DFT results

PBEsol against the same structure relaxed again gives ScZrNi in P4/mbm (compare: structure) a ΔE (PBEsol) with respect to the trial's reported lower-lying structure of 67 meV atom⁻¹.